compound  symmetry  functional  average nearest-neighbor distance around Zn (CN = 4) [Å]
Cu4ZnCoPb2Se8  Amm2  PBEsol  2.440